Simulation summary

PBE0-D3(BJ) on a saddle from the learned potential OrbMol-v2 run on the gas-phase abstraction W(CH3)6 + Cl → W(CH2)(CH3)5 + HCl (remark: not checked against measurements; DFT didn't confirm this saddle) finished: doublet transition-state energy without ZPE, relative to the free reactants = -43.4 kJ/mol
PBE0-D3(BJ) on a saddle from the learned potential OrbMol-v2 run on oxygen atom transfer between IrH(CO)3 and N2O to give IrH(O)(CO)3 and N2 in the gas phase (remark: not checked against measurements; DFT didn't confirm this saddle) finished: electronic energy of the singlet transition state relative to the separated reactants = 207.9 kJ/mol